Simulation summary

sphalerite-type GaN with Ca and Sn occupying 12.5% and 12.5% of the cation sublattice, respectively, stress-free, Ga36Ca6Sn6N48 SQS supercell, one configuration / HSE06 on r2SCAN+rVV10 geometries (remark: not checked against measurements) / VBM relative to wurtzite, aligned at the anions: -0.26 eV / ΔCBM vs. wurtzite, anion alignment: 0.00 eV
AlN in the NaCl (B1) structure containing 8.33% indium and 8.33% gadolinium on the metal sites, stress-free, Al40In4Gd4N48 SQS supercell, one configuration / HSE06 on r2SCAN+rVV10 geometries (remark: not checked against measurements; 4f levels left out) / VBM relative to wurtzite, aligned at the anions: 0.61 eV / ΔCBM vs. wurtzite, anion alignment: 0.29 eV
GaN in the NaCl (B1) structure containing 4.17% beryllium and 4.17% zirconium on the metal sites, stress-free, Ga44Be2Zr2N48 SQS supercell, one configuration / HSE06 on r2SCAN+rVV10 geometries (remark: not checked against measurements) / VBM relative to wurtzite, aligned at the anions: 0.14 eV / ΔCBM vs. wurtzite, anion alignment: -1.10 eV
cubic zinc blende ZnO with S replacing 8.33% of the anions, Zn48O44S4 supercell, zero stress / HSE06 on r2SCAN+rVV10 geometries (remark: not checked against measurements) / VBM relative to wurtzite, aligned at the anions: 0.19 eV / ΔCBM vs. wurtzite, anion alignment: -0.13 eV
layered hexagonal GaN (flatness imposed) with an As content of 2.08% on the anion sublattice, Ga48N47As supercell, zero stress / HSE06 on r2SCAN+rVV10 geometries (remark: not checked against measurements) / VBM relative to wurtzite, aligned at the anions: 0.22 eV / ΔCBM vs. wurtzite, anion alignment: -0.05 eV
sphalerite-type ZnO with Li and Al occupying 16.7% and 16.7% of the cation sublattice, respectively, stress-free, Zn32Li8Al8O48 SQS supercell, one configuration / HSE06 on r2SCAN+rVV10 geometries (remark: not checked against measurements) / VBM relative to wurtzite, aligned at the anions: -0.43 eV / ΔCBM vs. wurtzite, anion alignment: -0.05 eV
GaN in the NaCl (B1) structure containing 12.5% beryllium and 12.5% silicon on the metal sites, stress-free, Ga36Be6Si6N48 SQS supercell, one configuration / HSE06 on r2SCAN+rVV10 geometries (remark: not checked against measurements) / VBM relative to wurtzite, aligned at the anions: -0.24 eV / ΔCBM vs. wurtzite, anion alignment: -0.98 eV
rock salt Al0.75Sc0.25N with Ca on 8.33% of the cation sites and Ti on 8.33% of the cation sites, stress-free, one quasi-random Al28Sc12Ti4Ca4N48 cell / HSE06 on r2SCAN+rVV10 geometries (remark: not checked against measurements) / VBM relative to wurtzite, aligned at the anions: 0.87 eV / ΔCBM vs. wurtzite, anion alignment: -0.68 eV
rock salt Al0.75Sc0.25N with As on 2.08% of the anion sites, stress-free, Al36Sc12N47As SQS supercell, one configuration / HSE06 on r2SCAN+rVV10 geometries (remark: not checked against measurements) / VBM relative to wurtzite, aligned at the anions: 0.73 eV / ΔCBM vs. wurtzite, anion alignment: -0.49 eV
ZnO with 4.17% cation-site Al doping compensated by 2.08% cation-site vacancies in the layered-hexagonal (h-BN-type) phase, layers held planar, stress-free, Zn45Al2O48 SQS supercell, one configuration / HSE06 on r2SCAN+rVV10 geometries (remark: not checked against measurements) / VBM relative to wurtzite, aligned at the anions: -0.37 eV / ΔCBM vs. wurtzite, anion alignment: 0.04 eV
beryllium and zirconium co-doped GaN, hexagonal BN-like polymorph with planarity enforced, 25% and 25% of cation sites respectively, stress-free, Ga24Be12Zr12N48 SQS supercell, one configuration / HSE06 on r2SCAN+rVV10 geometries (remark: not checked against measurements) / VBM relative to wurtzite, aligned at the anions: 1.00 eV / ΔCBM vs. wurtzite, anion alignment: -0.22 eV
rock salt ZnO with Mn on 16.7% of the cation sites, stress-free, one quasi-random Zn40Mn8O48 cell / HSE06 on r2SCAN+rVV10 geometries (remark: not checked against measurements) / VBM relative to wurtzite, aligned at the anions: 0.66 eV / ΔCBM vs. wurtzite, anion alignment: 0.32 eV
layered hexagonal (held flat) ZnO with Co on 4.17% of the cation sites, stress-free, one quasi-random Zn46Co2O48 cell / HSE06 on r2SCAN+rVV10 geometries (remark: not checked against measurements) / VBM relative to wurtzite, aligned at the anions: -0.06 eV / ΔCBM vs. wurtzite, anion alignment: 0.05 eV
sphalerite-type AlN with B and Lu occupying 4.17% and 4.17% of the cation sublattice, respectively, stress-free, Al44B2Lu2N48 SQS supercell, one configuration / HSE06 on r2SCAN+rVV10 geometries (remark: not checked against measurements) / VBM relative to wurtzite, aligned at the anions: 0.07 eV / ΔCBM vs. wurtzite, anion alignment: -1.14 eV
rock salt Al0.75Sc0.25N with As on 4.17% of the anion sites, stress-free, Al36Sc12N46As2 SQS supercell, one configuration / HSE06 on r2SCAN+rVV10 geometries (remark: not checked against measurements) / VBM relative to wurtzite, aligned at the anions: 1.58 eV / ΔCBM vs. wurtzite, anion alignment: -0.26 eV